DFT results

When AgBi2S3Br (P21/m) (+2.4% uniaxial strain along [100], other dimensions held) is calculated with MS2 (remark: doubtful), the directionally averaged hole effective mass (harmonic mean) is 0.533 m_e.
We ran PBE+D3(BJ) on SnSiO₄ (C2, No. 5) (at 4 GPa) (remark: doubtful) and found that its directionally averaged hole effective mass (harmonic mean) is 3.515 m_e.
When AlIn₃P₂As₂ (Cm, No. 8) (+2% biaxial strain in the (001) plane) is calculated with vdW-DF-C09, the directionally averaged hole effective mass (harmonic mean) is 0.108 m_e.
When Al₃ScN₄ (Cm, No. 8) (+2% biaxial strain in the (100) plane) is calculated with vdW-DF2, the directionally averaged hole effective mass (harmonic mean) is 2.362 m_e.